{"formula": "CrMg₂BiO₆", "sg": "Cmcm, No. 63", "xc": "r²SCAN+U", "remark": "has imaginary modes; may be too low, without LO-TO splitting", "maximum phonon wavenumber [cm-1]": 972}
{"formula": "Ba3B2Se6", "sg": "C2/m", "xc": "r²SCAN+rVV10", "maximum phonon wavenumber [cm-1]": 764, "maximum ωLO(Γ) [cm-1]": 761, "average phonon frequency [cm-1]": 197, "Debye temperature ΘD based on the mean phonon frequency ⟨ω⟩ [K]": 377, "largest gap in the vibrational density of states (VDOS) [cm-1]": 260, "vibrational zero-point energy [meV atom⁻¹]": 36.6}
{"formula": "Cr₄MgCu₂S₈", "sg": "R3̄m, No. 166", "xc": "r²SCAN", "remark": "may be too low, without LO-TO splitting", "maximum phonon wavenumber [cm-1]": 423}
{"formula": "LaRbSeS", "sg": "R3m, No. 160", "xc": "r²SCAN+rVV10", "maximum phonon wavenumber [cm-1]": 254, "maximum ωLO(Γ) [cm-1]": 254, "average phonon frequency [cm-1]": 126, "Debye temperature ΘD based on the mean phonon frequency ⟨ω⟩ [K]": 241, "largest gap in the vibrational density of states (VDOS) [cm-1]": 0, "vibrational zero-point energy [meV atom⁻¹]": 23.4}
{"formula": "C₂H₅CdN₃O₅S", "sg": "P1̄, No. 2", "xc": "r²SCAN+rVV10", "maximum phonon wavenumber [cm-1]": 3506, "maximum ωLO(Γ) [cm-1]": 3506, "average phonon frequency [cm-1]": 916, "Debye temperature ΘD based on the mean phonon frequency ⟨ω⟩ [K]": 1757, "largest gap in the vibrational density of states (VDOS) [cm-1]": 1234, "vibrational zero-point energy [meV atom⁻¹]": 170.3}
{"formula": "Al(IO₃)₃ (aluminum iodate)", "sg": "P6₃, No. 173", "xc": "r²SCAN", "maximum phonon wavenumber [cm-1]": 845, "maximum ωLO(Γ) [cm-1]": 843, "average phonon frequency [cm-1]": 378, "Debye temperature ΘD based on the mean phonon frequency ⟨ω⟩ [K]": 726, "largest gap in the vibrational density of states (VDOS) [cm-1]": 133, "vibrational zero-point energy [meV atom⁻¹]": 70.4}
{"formula": "AlSiSe₃", "sg": "P3̄1m, No. 162", "xc": "r²SCAN+rVV10", "maximum phonon wavenumber [cm-1]": 577, "average phonon frequency [cm-1]": 215, "Debye temperature ΘD based on the mean phonon frequency ⟨ω⟩ [K]": 413, "largest gap in the vibrational density of states (VDOS) [cm-1]": 116, "vibrational zero-point energy [meV atom⁻¹]": 40.1, "constant-volume specific heat capacity at 298 K [J/(g K)]": 0.382}
{"formula": "Rb2KYF6", "sg": "P21/c", "xc": "r²SCAN", "maximum phonon wavenumber [cm-1]": 466, "average phonon frequency [cm-1]": 181, "Debye temperature ΘD based on the mean phonon frequency ⟨ω⟩ [K]": 348, "largest gap in the vibrational density of states (VDOS) [cm-1]": 120, "vibrational zero-point energy [meV atom⁻¹]": 33.7, "constant-volume specific heat capacity at 298 K [J/(g K)]": 0.554}
{"formula": "Bi12GeO20", "sg": "I23", "xc": "r²SCAN", "maximum phonon wavenumber [cm-1]": 709, "average phonon frequency [cm-1]": 271, "Debye temperature ΘD based on the mean phonon frequency ⟨ω⟩ [K]": 520, "largest gap in the vibrational density of states (VDOS) [cm-1]": 46, "vibrational zero-point energy [meV atom⁻¹]": 50.4, "constant-volume specific heat capacity at 298 K [J/(g K)]": 0.237}
{"formula": "PdSrTeO₆", "sg": "P312, No. 149", "xc": "r²SCAN", "maximum phonon wavenumber [cm-1]": 691, "maximum ωLO(Γ) [cm-1]": 691, "average phonon frequency [cm-1]": 382, "Debye temperature ΘD based on the mean phonon frequency ⟨ω⟩ [K]": 733, "largest gap in the vibrational density of states (VDOS) [cm-1]": 139, "vibrational zero-point energy [meV atom⁻¹]": 71.1}
{"formula": "Sc₂Te₃ (scandium(III) telluride)", "sg": "Immm, No. 71", "xc": "r²SCAN+rVV10", "remark": "may be too low, without LO-TO splitting", "maximum phonon wavenumber [cm-1]": 260}
{"formula": "alpha-barium pentafluoroaluminate", "xc": "r²SCAN", "maximum phonon wavenumber [cm-1]": 734, "maximum ωLO(Γ) [cm-1]": 734, "average phonon frequency [cm-1]": 303, "Debye temperature ΘD based on the mean phonon frequency ⟨ω⟩ [K]": 582, "largest gap in the vibrational density of states (VDOS) [cm-1]": 43, "vibrational zero-point energy [meV atom⁻¹]": 56.4}
{"formula": "V₂O₃F", "sg": "Cmcm, No. 63", "xc": "r²SCAN+U", "maximum phonon wavenumber [cm-1]": 872, "maximum ωLO(Γ) [cm-1]": 872, "average phonon frequency [cm-1]": 387, "Debye temperature ΘD based on the mean phonon frequency ⟨ω⟩ [K]": 743, "largest gap in the vibrational density of states (VDOS) [cm-1]": 0, "vibrational zero-point energy [meV atom⁻¹]": 72.0}
{"formula": "SnCdAg₂SeS₃", "sg": "Cm, No. 8", "xc": "r²SCAN+rVV10", "maximum phonon wavenumber [cm-1]": 353, "maximum ωLO(Γ) [cm-1]": 353, "average phonon frequency [cm-1]": 158, "Debye temperature ΘD based on the mean phonon frequency ⟨ω⟩ [K]": 302, "largest gap in the vibrational density of states (VDOS) [cm-1]": 47, "vibrational zero-point energy [meV atom⁻¹]": 29.3}
{"formula": "CsLi₂O₃H₃", "sg": "P2₁/m, No. 11", "xc": "r²SCAN", "maximum phonon wavenumber [cm-1]": 3822, "average phonon frequency [cm-1]": 748, "Debye temperature ΘD based on the mean phonon frequency ⟨ω⟩ [K]": 1436, "largest gap in the vibrational density of states (VDOS) [cm-1]": 2812, "vibrational zero-point energy [meV atom⁻¹]": 139.2, "constant-volume specific heat capacity at 298 K [J/(g K)]": 0.752}
{"formula": "Nd(HCO2)3", "sg": "R3m", "xc": "r²SCAN", "maximum phonon wavenumber [cm-1]": 3042, "average phonon frequency [cm-1]": 828, "Debye temperature ΘD based on the mean phonon frequency ⟨ω⟩ [K]": 1589, "largest gap in the vibrational density of states (VDOS) [cm-1]": 1341, "vibrational zero-point energy [meV atom⁻¹]": 154.1, "constant-volume specific heat capacity at 298 K [J/(g K)]": 0.628}
{"formula": "Ge₃P₄", "sg": "P4̄3m, No. 215", "xc": "r²SCAN", "maximum phonon wavenumber [cm-1]": 392, "maximum ωLO(Γ) [cm-1]": 386, "average phonon frequency [cm-1]": 241, "Debye temperature ΘD based on the mean phonon frequency ⟨ω⟩ [K]": 462, "largest gap in the vibrational density of states (VDOS) [cm-1]": 18, "vibrational zero-point energy [meV atom⁻¹]": 44.8}
{"formula": "Bi₂Na₂KRb₃", "sg": "P3m1, No. 156", "xc": "r²SCAN+rVV10", "maximum phonon wavenumber [cm-1]": 151, "maximum ωLO(Γ) [cm-1]": 151, "average phonon frequency [cm-1]": 80, "Debye temperature ΘD based on the mean phonon frequency ⟨ω⟩ [K]": 153, "largest gap in the vibrational density of states (VDOS) [cm-1]": 18, "vibrational zero-point energy [meV atom⁻¹]": 14.8}
{"formula": "Th₃Sb₄", "sg": "I4̄3d, No. 220", "xc": "r²SCAN+rVV10", "remark": "may be too low, without LO-TO splitting", "maximum phonon wavenumber [cm-1]": 150}
{"formula": "ZrGaSbO₆", "sg": "P4₂nm, No. 102", "xc": "r²SCAN", "maximum phonon wavenumber [cm-1]": 804, "average phonon frequency [cm-1]": 382, "Debye temperature ΘD based on the mean phonon frequency ⟨ω⟩ [K]": 733, "largest gap in the vibrational density of states (VDOS) [cm-1]": 0, "vibrational zero-point energy [meV atom⁻¹]": 71.1, "constant-volume specific heat capacity at 298 K [J/(g K)]": 0.440}
{"formula": "YbNa₂GeO₄", "sg": "I4̄2m, No. 121", "xc": "r²SCAN", "remark": "may be too low, without LO-TO splitting", "maximum phonon wavenumber [cm-1]": 690}
{"formula": "CdMgS₂", "sg": "R3m, No. 160", "xc": "r²SCAN", "maximum phonon wavenumber [cm-1]": 395, "maximum ωLO(Γ) [cm-1]": 395, "average phonon frequency [cm-1]": 210, "Debye temperature ΘD based on the mean phonon frequency ⟨ω⟩ [K]": 403, "largest gap in the vibrational density of states (VDOS) [cm-1]": 11, "vibrational zero-point energy [meV atom⁻¹]": 39.1}
{"formula": "RuGaFeO₆", "sg": "P3̄1c, No. 163", "xc": "r²SCAN+U", "remark": "may be too low, without LO-TO splitting", "maximum phonon wavenumber [cm-1]": 715}
{"formula": "Sm₂OSeF₂", "sg": "P6₃/m, No. 176", "xc": "r²SCAN", "maximum phonon wavenumber [cm-1]": 532, "average phonon frequency [cm-1]": 233, "Debye temperature ΘD based on the mean phonon frequency ⟨ω⟩ [K]": 448, "largest gap in the vibrational density of states (VDOS) [cm-1]": 10, "vibrational zero-point energy [meV atom⁻¹]": 43.4, "constant-volume specific heat capacity at 298 K [J/(g K)]": 0.305}